Calculated properties

Ta3NbZn12 (space group P-6m2) | r2SCAN+D3(BJ)-ATM+SOC (remark: doubtful: it includes the strain energy of another functional's geometry) | TaZn$_{3}$–NbZn$_{3}$ mixing energy (P-6m2 endmembers as reference): 1.570 meV atom⁻¹